DFT results

When AgNO3·H2O (C2, no. 5) is calculated with r2SCAN with spin-orbit coupling, the r2SCAN+SOC band gap is 2.21 eV.
We ran r2SCAN with spin-orbit coupling on SiBr2 (Pnma, no. 62) and found that its r2SCAN+SOC band gap is 1.90 eV.
We ran r2SCAN with spin-orbit coupling on NaTl2ScF6 (Fm-3m, no. 225) and found that its r2SCAN+SOC band gap is 4.70 eV.
When Sb2O2ICl (P-1, no. 2) is calculated with r2SCAN with spin-orbit coupling, the r2SCAN+SOC band gap is 2.38 eV.
We ran r2SCAN with spin-orbit coupling on TlCuHgI4 (I-4, no. 82) and found that its r2SCAN+SOC band gap is 1.35 eV.
We ran r2SCAN with spin-orbit coupling on ZnPtTeO6 (P321, no. 150) and found that its r2SCAN+SOC band gap is 1.88 eV.
We ran r2SCAN with spin-orbit coupling on TlSn2I5 (I4/mcm, no. 140) and found that its r2SCAN+SOC band gap is 1.44 eV. In experiments on it, the band gap is 2.14 eV.
When K3RhH6F12 (R-3) is calculated with r2SCAN with spin-orbit coupling, the r2SCAN+SOC band gap is 2.84 eV.
When LaBiWO6 (Pc, no. 7) is calculated with r2SCAN with spin-orbit coupling, the r2SCAN+SOC band gap is 2.40 eV.